First-principles data

With HSE06 on r2SCAN geometries, we obtain for an O atom (bonded to 2 In, 1 Ga and 1 Zn at 1.87 to 2.34 Å) in amorphous In-Ga-Zn-O (In:Ga:Zn = 3:1:2) (defect-free quenched configuration #6) (remark: such values missed their lab check; a learned potential made the glass; the sign means little, as η is near 1) a ¹⁷O quadrupolar coupling constant C_Q of 2.31 MHz. With ωB97M-V//r2SCAN+rVV10, we obtain for the etch step (*NH)3SiF + H2O(g) → (*NH)2SiF(OH) + *NH2 (H2O breaking the Si-N back bond; NH in place of three of the site's O neighbours) on hydroxylated (101) surface of α-cristobalite SiO2 with 4.9 single silanol groups nm⁻² (periodic surface cell, 1.63 nm² in area) (remark: not checked against measurements) an adsorption energy of the unreacted molecule (negative = exothermic) of -0.67 eV, an energy of the product relative to the separated reactants of -0.06 eV and a reaction energy relative to the separated reactants, at the most favorable site found of -0.51 eV. With r2SCAN-D4//ωB97X-D3(BJ), we obtain for dissociative ionization of gaseous WH6 into WH5 + H⁺ + 2 e⁻ by electron impact (remark: not checked against measurements) a thermodynamic energy threshold E_thr at 0 K of 16.32 eV. Calculations on the B-B pair (B_Si–B_Si) in β-silicon nitride (global-minimum configuration found for each charge state) with DD-r2SCAN (remark: the supercell may bias an open shell's anisotropy; not checked against measurements) yield a minimum eigenvalue of the elastic dipole tensor P(q = -1), electron chemical potential at the VBM (positive for a defect that expands the host) of -25.8 eV, a middle eigenvalue of the elastic dipole tensor, charge state -1, EF at the valence band maximum (positive for lattice expansion) of -20.5 eV and a largest principal value of the elastic dipole tensor in charge state -1 with the Fermi level at the VBM (positive for lattice expansion) of -18.9 eV. With HSE06 on r2SCAN+rVV10 geometries, we obtain for monoclinic (P21/c) Hf0.5Zr0.5O2 with Mg on 3.12% of the cation sites and compensating vacancies on 1.56% of the O sites (clamped to the polar phase's (001) plane at -1% biaxial strain, in its own lowest orientation, one quasi-random Zr16Hf15MgO63 cell) (remark: not checked against measurements) a HOMO energy relative to the polar Pca2_1 film, anion-aligned of -0.08 eV and a conduction band minimum relative to that of the polar Pca21 film (aligned at the anions) of 0.10 eV. Calculations on gaseous GaH3(OMe2) (name: (dimethyl ether)trihydridogallium) with binary-encounter-Bethe (BEB) theory on Hartree-Fock orbitals with an ωB97M-V threshold (remark: not checked against measurements) yield a Maxwellian-averaged ionization rate coefficient at an electron temperature of 2 eV of 3e-16 m³/s, a Maxwellian-averaged ionization rate coefficient at an electron temperature of 3 eV of 2.4e-15 m³/s, a Maxwellian-averaged ionization rate coefficient at an electron temperature of 5 eV of 1.5e-14 m³/s and a Maxwellian-averaged ionization rate coefficient at an electron temperature of 10 eV of 7.7e-14 m³/s. With ωB97M-V/SMD//B3LYP-D4, we obtain for the fourth transition state in the aqueous cleavage of the Si-N bond of Si(NH2)3-NHSiF3 (a cluster model of silicon nitride) by water (helped by H3PO4) (3 further explicit waters, etchant at 1 mol/L, associative path; at this point: H transfer) a Si–N(leaving group) Wiberg bond index of 0.47, an IAO partial charge of the central Si of 1.74 e and a leaving N atom charge (IAO) of -1.06 e. With LDA, we obtain for wurtzite AlN co-doped with Mg (12.5% of cation sites) and Hf (12.5% of cation sites) (0 GPa, Al36Mg6Hf6N48 quasirandom supercell, single configuration) (remark: not checked against measurements) a lattice parameter a of 3.193 Å and a cell length c of 4.953 Å. With r2SCAN+rVV10, we obtain for a substrate-free TiO2 film (tetragonal rutile, P42/mnm) with (110) orientation and 4 layers of cations (εxx = εyy = -2%, clean slab) (remark: not checked against measurements) an in-plane stress σ along the 2.89 Å cell vector (bulk reference at the same strain, + tensile, − compressive) of -13.78 GPa, an in-plane stress perpendicular to the 2.89 Å cell edge in the bulk crystal at the same strain (tensile positive) of -14.42 GPa, an absolute value of the bulk shear stress τxy at the film's strain (x along the 2.89 Å lattice vector, z along the film normal) of 0.05 GPa, an in-plane surface stress τ in the direction of the 2.89 Å cell vector (positive in tension) of 2.67 N/m, a diagonal component of the surface stress tensor perpendicular to the 2.89 Å lattice vector (tension taken as positive) of 4.54 N/m and a magnitude of the surface stress fxy (x along the 2.89 Å cell edge) of 0.01 N/m. With PBE0-D3(BJ), we obtain for the gas-phase reaction Cu(dmap)2 + H2 → CuH(dmap) + Hdmap (dmap: 1-dimethylamino-2-propoxo) (remark: not checked against measurements; the saddle lies below the separated products; oxidative addition wasn't searched) an apparent enthalpy barrier of the single step at 298 K, relative to infinitely separated reactants of 94.7 kJ/mol and a ΔS_act at 298 K, 1 bar (one step, reactants at infinite separation) of -120 J/(mol K). With r2SCAN+rVV10, we obtain for the reaction Si-O + HCl → Si-Cl + H-O of one molecule with one Si-O bond in Si32C16O48H32 model of organosilicate glass (SiCOH) in which one bridge in four is CH2 (at one 1.63 Å bond picked for a low product, with the attacked Si bonded to 3 O and 1 C, and the leaving O to 2 Si at an angle of 148° to the bond, in the product) (remark: the glass is a bond-switching model) a partial charge of the attacked silicon from Bader analysis of 3.06 e, a Bader charge on the leaving O atom of -1.49 e, a q_Bader(Cl of the molecule) of -0.76 e and a Bader charge q(H) of the transferred atom of 0.67 e. Calculations on a free-standing (001) nanofilm (thickness 0.5 nm) of titanium monosilicide (Pnma) (8 atomic layers thick, each surface Si/Ti-terminated and cut 1.13 Å above the underlying Si/Ti layer, T = 300 K, current in the [010] direction) with RPBE on rescaled r2SCAN geometries (remark: not checked against measurements) yield a conductance per unit width in the ballistic limit (Fermi energy shifted by -0.2 eV) of 3.87 G₀/nm, a conductance per unit width in the ballistic limit (Fermi energy shifted by -0.1 eV) of 4.72 G₀/nm, a conductance per unit width in the ballistic limit (Fermi energy shifted by +0.1 eV) of 4.74 G₀/nm and a conductance per unit width in the ballistic limit (Fermi energy shifted by +0.2 eV) of 4.42 G₀/nm. With PBE0-D3(BJ), we obtain for gaseous Al(CH3CH(CH2)CH3)2(MeCp) a shortest Al-C distance from center to ligand of 1.982 Å, a longest Al–C distance, centre to ligand of 2.356 Å, an intrinsic atomic orbital (IAO) charge on the central Al of 1.09 e and a q(Al) from Bader analysis, central atom of 2.31 e. Calculations on interstitial Ni (Ni_i) in m-hafnium oxide (charge +3, spin 1/2, about C1 symmetry, nucleus: Ni with 4 O at 1.83 Å and 2 Hf at 2.56 to 2.61 Å, part of the defect and with the most spin) with DD-PBE0 on HSE06 geometries (remark: transition-metal guests' couplings missed their lab check; much of the isotropic part may be the PAW potential's error; the orbital term is left out, and may be large) yield a ⁶¹Ni isotropic hyperfine coupling constant a_iso of -117 MHz. Calculations on Hf7P4 (C2/m) with rev-vdW-DF2 (remark: not checked against measurements) yield a ΔfH at T = 298 K, harmonic, referenced to Hf(s) + black P of -1.091 eV/atom. With ωB97M-V/SMD//B3LYP-D4, we obtain for the first transition state in the aqueous cleavage of the Si-N bond of Si(NHSiH3)3-NH2 (a cluster model of silicon nitride) by water (helped by H2PO4⁻) (3 further explicit waters, etchant at 1 mol/L, associative path; at this point: Si-O forms and H transfer) a Si–N(leaving group) Wiberg bond index of 0.52, an IAO partial charge of the central Si of 1.71 e, a leaving N atom charge (IAO) of -0.78 e and a Wiberg index of the developing Si···O bond of 0.37. With PBE0-D3(BJ)//ωB97X-D3(BJ), we obtain for the gas-phase ion-pair formation e⁻ + TiF4(SMe2) → TiF3(SMe2)⁺ + F⁻ + e⁻ (remark: not checked against measurements) a thermodynamic energy threshold E_thr at 0 K of 8.99 eV. Calculations on interstitial Co (Co_i) in α-gallium oxide with r2SCAN (remark: this charge state isn't settled) yield a Bader charge on Co for defect charge state q = +2 of 1.26 e. With r2SCAN with half a core hole, we obtain for an O atom (of a hydroxyl; neighbours In at 2.19 Å (which has 6 O), In at 2.20 Å (6 O); H at 0.965 Å; 0.97 Å from the defect) at interstitial H (charge +1; as a hydroxyl; nearest metals In at 2.7 Å, In at 2.7 Å, Ga at 2.9 Å, In at 3.6 Å and Ga at 4.0 Å) in amorphous InGaZnO4 with a low mass density of 5.53 g cm⁻³ (remark: such values missed their lab check; a learned potential made the glass) an O K-edge absorption onset shift relative to the same atom without the defect of 1.61 eV and an O K-edge XAS centroid shift vs. the same atom in the defect-free structure of 1.26 eV. Calculations on gaseous HfS⁺ (doublet, cation of: hafnium monosulfide) with ωB97X-D3(BJ) yield a Hf–S separation of 2.113 Å. Calculations on gaseous MoCp2Cl2⁻ (doublet, in loosely held pieces, anion of: dichlorobis(cyclopentadienyl)molybdenum) with ωB97X-D3(BJ) yield a ZPE correction of 4.702 eV. With r2SCAN, we obtain for an O atom (bonded to 2 Ga and 1 Zn; 2.98 Å from the defect) at interstitial H (charge +1; as a hydroxyl; nearest metals Ga at 2.3 Å, Ga at 2.5 Å, Zn at 2.6 Å, In at 2.7 Å and Zn at 3.2 Å) in amorphous In-Ga-Zn-O (In:Ga:Zn = 2:2:1) (remark: such values missed their lab check; a learned potential made the glass) a ¹⁷O quadrupolar coupling constant C_Q of 5.91 MHz and a quadrupole asymmetry parameter η of 0.24. With binary-encounter-Bethe (BEB) theory on Hartree-Fock orbitals with an ωB97M-V threshold, we obtain for gaseous HfCl4(OH2) (name: aquatetrachlorohafnium) (remark: not checked against measurements; Hartree-Fock's electronic state may differ from DFT's) a Maxwellian-averaged ionization rate coefficient at an electron temperature of 2 eV of 2.5e-16 m³/s, a Maxwellian-averaged ionization rate coefficient at an electron temperature of 3 eV of 2.7e-15 m³/s, a Maxwellian-averaged ionization rate coefficient at an electron temperature of 5 eV of 2.1e-14 m³/s and a Maxwellian-averaged ionization rate coefficient at an electron temperature of 10 eV of 1.2e-13 m³/s. With PBEsol + non-self-consistent spin-orbit coupling on rescaled r2SCAN geometries, we obtain for IrAl (Pm-3m) (remark: not checked against measurements) a bulk ballistic conductance per unit area along [110] at 300 K of 0.307 ×10¹⁵ S/m².